{"compound": "Zr0.7Nb0.3O2.15/4H-SiC", "method": "r2SCAN", "remark": "a learned potential made the glass", "gate dielectric density [g/cm^3]": 4.840, "optical dielectric constant of the insulator": 4.393}
{"compound": "film of zinc on gallium nitride (000-1)", "method": "r2SCAN", "interface energy E_int [J m⁻²]": 1.17}
{"compound": "film of Fm-3m tantalum nitride (100) on Fd-3m ScNi2(100)", "method": "r²SCAN+rVV10", "ideal work of separation [J m⁻²]": 3.06, "minimum interfacial distance [Å]": 1.87, "ΔΦ (TaN relative to ScNi2) [eV]": -0.71}
{"compound": "Fm-3m niobium carbide (100)/P42/mnm magnesium fluoride (100) interface", "method": "r²SCAN+rVV10 with HSE06 band edges", "remark": "this method failed a lab check: a barrier's change between two metals on one substrate", "Schottky barrier height for electrons [eV]": 2.23, "Schottky barrier height for holes [eV]": 7.41}